First-principles data

one F atom on free-standing graphene with a divacancy rebuilt as three pentagons and three heptagons | r2SCAN+rVV10 (remark: r2SCAN+rVV10 missed the one such barrier measured; bonds of the sheet break open; the atom probably desorbs more easily than it passes) | energy barrier for passing through the sheet from the landing site: 4.29 eV